amorphous In-Zn oxide (In:Zn = 5:1), O atom (bonded to 4 In; 2.98 Å from the defect) at interstitial H (charge -1; as H on metal; nearest metals In at 1.8 Å, In at 2.1 Å, In at 2.8 Å, In at 3.1 Å and In at 3.2 Å) by r²SCAN (remark: such values missed their lab check; a learned potential made the glass; usually not the lowest form at this charge) => C_Q (e²qQ/h) of ¹⁷O 1.85 MHz, EFG asymmetry parameter η 0.79
hydroxylated monoclinic HfO₂(-111) surface (2.3 terminal OH/nm², 2.3 bridging OH/nm²), C atom (in C10H14IrO4; bonded to O and 2 C; one of 4 alike) of the adsorbed product of the step O-H* + Ir(acac)3 → O-Ir(acac)2* + Hacac, areal coverage of 0.76 per square nanometer by r2SCAN+rVV10 (remark: the product may have lower forms) => length of the C–O bond 1.28 Å, length of the shortest carbon–carbon bond 1.40 Å, largest bond length d(C–C) 1.50 Å, height relative to the topmost heavy atom of the surface before adsorption 2.2 Å
adsorbate-free hexagonal La₂O₃(0001), F atom (bonded to 3 La of the surface) of reacted F2 (split into 2 × F (on La)), areal coverage of 0.83 per square nanometer by r2SCAN ΔSCF on r2SCAN+rVV10 geometries (remark: not checked against measurements; other products may be lower) => F 1s BE shift due to initial-state effects (reference: F attached to one F in an isolated F₂ molecule) -5.54 eV
pristine Ir(111), band of the wag of NH2 bonded to two Ir (the lower in wavenumber of 2 such; one mode per cell) at the reacting site after the step N2H4 → NH2* + NH2* (N2H4 dissociates at its N-N bond), computational cell 1.0 nm² in area by rev-vdW-DF2 (remark: such values missed their lab check in r2SCAN+rVV10; the product may have lower forms) => harmonic frequency 789 1/cm
perovskite BaZrO3 with 1 N for O and 1 F for O in 8 formula units, lowest arrangement found, stress-free, space group Pmm2 by r2SCAN+rVV10 (remark: not checked against measurements; its symmetry isn't settled) => effective coordination number (ECoN) of Zr 5.9, largest zirconium shift from the ideal position 0.13 Å, largest oxygen shift from the ideal position 0.20 Å, largest nitrogen shift from the ideal position 0.11 Å, largest fluorine shift from the ideal position 0.12 Å
isolated Ru adatom at the B-type step (triangular microfacet) on Mg(0001) by RPBE (remark: the adatom is metastable, as it's lower once it enters or rearranges the surface; functionals disagree on its spin) => E(step foot) − E(terrace) -1.216 eV
a-Ir₅₀Ta₅₀, prepared by the melt-quenching technique by GGA-PBEsol (remark: a learned potential made the glass) => mass-to-volume ratio m/V 19.0 g/cc
β-Si₃N₄(0001) (6.0 OH/nm², 6.0 NH/nm²), Hf atom (in C11H24HfN3; bonded to 3 N and 5 C, and to O of the surface) of reacted HfCp(NMe2)3 (turned into C11H24HfN3 (with H from the slab, on O)), areal coverage of 0.67 per square nanometer by r2SCAN ΔSCF on r2SCAN+rVV10 geometries (remark: not checked against measurements; the surface is metastable, as it has a lower form; other products may be lower; less sure for a transition metal in a compound) => Hf 4f7/2 BE shift vs. Hf bound to 3 N and 5 C in CpHf(NMe2)3 vapor 0.69 eV, initial-state part of the Hf 4f7/2 shift (relative to Hf bonded to 3 N and 5 C in gaseous HfCp(NMe2)3) 1.46 eV, final-state (screening) part of the Hf 4f7/2 shift (relative to Hf bonded to 3 N and 5 C in gaseous HfCp(NMe2)3) -0.77 eV
monoclinic zirconia [P2₁/c], Ge_Zr–Cl_O center, charge 0, spin 1/2, on the O site with 3 Zr at a mean 2.09 Å, about C1 symmetry, nucleus: O with 1 Ge at 1.99 Å and 2 Zr at 2.09 Å, 1.99 Å from the atom with the most spin by HSE (remark: this charge is never the stable one) => a_iso(¹⁷O) -21.1 MHz, anisotropic ¹⁷O hyperfine coupling constant b (A∥ = a + 2b) -8.17 MHz, ¹⁷O quadrupole coupling constant -2.77 MHz, EFG asymmetry parameter η 0.88, site spin magnetisation (Voronoi-cell integration) 0.052 electrons, integrated s spin density inside the atomic PAW sphere 0.003 electrons
a-InGaO (In:Ga = 2:1), O atom (of a hydroxyl; neighbours In at 2.12 Å (which has 6 O), In at 2.17 Å (6 O), In at 2.34 Å (6 O); H at 0.998 Å; 1.0 Å from the defect) at interstitial H (charge +1; as a hydroxyl; nearest metals In at 2.4 Å, In at 2.4 Å, In at 2.7 Å, Ga at 2.7 Å and Ga at 2.9 Å) by r2SCAN ΔSCF (remark: a learned potential made the glass; without the cell's charged background, about 0.2 eV higher per unit of positive charge) => O 1s core-level shift (CLS) from the mean O binding energy in the pristine film 1.42 eV
reaction Rh(acac)(cod)(g) + 67/4 O2(g) → Rh(s) + 13 CO2(g) + 19/2 H2O(g), acac: acetylacetonate, cod: 1,5-cyclooctadiene by optB88-vdW//rev-vdW-DF2 (remark: this method missed its lab check, putting depositions too far uphill) => electronic reaction energy ΔEr -68.89 eV, Gibbs free energy of reaction at 200 °C and 1 bar partial pressure of each gas -71.72 eV, Gibbs free energy of reaction at 300 °C and 1 bar partial pressure of each gas -72.37 eV, Gibbs free energy of reaction at 400 °C and 1 bar partial pressure of each gas -73.03 eV
initially bare ZrN(100), after adsorbing 9.5 Br per nm², 0.84 nm² cell by r2SCAN+rVV10 => total number of ruptured back bonds in the cell 0